triclinic C₂H₆BiN₉OS [P1̄] by r2SCAN+rVV10 -> nearest-neighbour C–H distance 1.09 Å, N–N nearest-neighbor distance 1.14 Å, nearest-neighbour O–S distance 1.54 Å, nearest-neighbour Bi–O distance 2.39 Å
monoclinic Rb₃LaPm₂Te₆ [C2/m] by r2SCAN+rVV10 (remark: 4f levels left out) -> energy above the convex hull 1 meV/atom, ρ 5.14 g cm⁻³